rev-vdW-DF2 predicts that ScBr2I (#12) (on the lattice of TlBr2I) has a calculated E_gap of 0.00 eV.
DFT-HSE06 gives In2BP3 (I-4m2) (+3% uniaxial strain along [001], other dimensions held) a calculated E_gap of 1.04 eV.
DD-r2SCANH gives CsCl2 (C2/m) a calculated E_gap of 5.08 eV.
In experiments on unstrained ZnS (2H, P63mc), the band gap is 3.91 eV (2 K, gap at Gamma). DFT-HSE06 gives 2H-zinc sulfide (-2.4% uniaxial strain along [11-20], other dimensions held) a calculated E_gap of 3.32 eV.